First-principles data

Calculations on a C-for-Se substitution (site 1 of 3) in monoclinic HfSe3 [P21/m] (1/24 substitution) with rev-vdW-DF2 (remark: doubtful: it includes the strain energy of another functional's geometry) yield a substitution energy of 3.7 eV.
Calculations on a Ti-for-Zr substitution in tetragonal NbZr4C4 [I4/m] (1/16 substitution) with GGA-PBEsol yield a substitution energy of 0.3 eV.
With r²SCAN+rVV10, we obtain for a Bi-for-Sb substitution (9-fold site) in tetragonal Ti2SiSb3 [P-4m2] (1/12 substitution) (remark: doubtful: it includes the strain energy of another functional's geometry) a substitution energy of 0.5 eV.
With HSE, we obtain for a Cd-for-Ga substitution (site 3 of 5) in triclinic Ga5Rh3 [P-1] (1/20 substitution) a substitution energy of 1.1 eV.
Calculations on an Ag-for-Al substitution in A15 AlNb3 [Pm-3n] (1/8 substitution) with PET-OMat-S (machine-learned potential) yield a substitution energy of 1.4 eV.
With r²SCAN+D3(BJ)-ATM, we obtain for an As-for-S substitution (site 3 of 5) in monoclinic Cd3Mg3S5Te [Cm] (1/15 substitution) (remark: doubtful: it includes the strain energy of another functional's geometry) a substitution energy of 2.6 eV.
With r²SCAN, we obtain for a Ge-for-Se substitution in rhombohedral Ag3NO3Se [R3c] (1/4 substitution) a substitution energy of -1.5 eV.
With HSE06+D3(BJ), we obtain for Sn substituting for Bi (site 4 of 4) in Bi4STe5 [P1] (1 in 12) (remark: doubtful) a substitution energy of 0.2 eV.
Calculations on a Fe-for-Co substitution in tetragonal In5CoLa [P4/mmm] (1/4 substitution) with r²SCAN (remark: doubtful) yield a substitution energy of 0.2 eV.
Calculations on an Y-for-Ag substitution in α′-InAg3 (1/24 substitution) with r²SCAN (remark: doubtful) yield a substitution energy of -0.8 eV.
With GGA-PBEsol, we obtain for a Mn-for-Ir substitution in tetragonal PtCoIr [I4mm] (1/18 substitution) a substitution energy of -0.5 eV.
Calculations on an As-for-S substitution (site 4 of 4) in triclinic VWS2Se2 [P1] (1/8 substitution) with r²SCAN (remark: doubtful: it includes the strain energy of another functional's geometry) yield a substitution energy of 2.0 eV.
With optB86b-vdW, we obtain for Pb substituting for Si in Zn2SnSiP4 [I-4] (1 in 5) (remark: doubtful: it includes the strain energy of another functional's geometry) a substitution energy of 1.6 eV.
Calculations on a Si-for-P substitution (site 2 of 2) in orthorhombic Al6GaP4As3 [Imm2] (1/8 substitution) with SevenNet-0 (machine-learned potential) yield a substitution energy of 1.8 eV.
With GGA-PBEsol, we obtain for a Ta-for-Y substitution in cubic YB6 [Pm-3m] (1/4 substitution) a substitution energy of 4.3 eV.
With GGA-PBEsol, we obtain for a Sb-for-Se substitution (site 4 of 4) in monoclinic Pb4Mg3S3Se4 [Cm] (1/12 substitution) a substitution energy of 2.2 eV.
With GGA-PBEsol, we obtain for a Bi-for-Ge substitution in α-quartz GeO2 [P3121] (1/9 substitution) a substitution energy of 3.3 eV.
Calculations on Pb substituting for Ga in In2GaSe3 [C2/m] (1 in 6) with MACE-MPA-0+D3(BJ) (machine-learned potential) yield a substitution energy of 0.5 eV.
Calculations on a Fe-for-Pt substitution in trigonal Al3AuPt2Zr3 [P31m] (1/6 substitution) with r²SCAN+rVV10 yield a substitution energy of 2.7 eV.
With r²SCAN, we obtain for a W-for-Si substitution in hexagonal Bi2Si3O9 [P63/m] (1/6 substitution) a substitution energy of 5.1 eV.
With HSE, we obtain for a Sc-for-Ca substitution in orthorhombic SnIn8Ca2 [Cmmm] (1/6 substitution) a substitution energy of 0.1 eV.
With MACE-MPA-0 (machine-learned potential), we obtain for Zn substituting for Pd in Y2CoPdC [P4/mmm] (1 in 6) a substitution energy of 1.0 eV.
Calculations on Ba substituting for Sr in Sr4SbAs [P4/mmm] (1 in 16) with GGA-PBEsol yield a substitution energy of 0.0 eV.
Calculations on an Ag-for-Cu substitution in rhombohedral AlCu2PtSc4 [R-3m] (1/8 substitution) with SevenNet-0 (machine-learned potential) yield a substitution energy of 0.0 eV.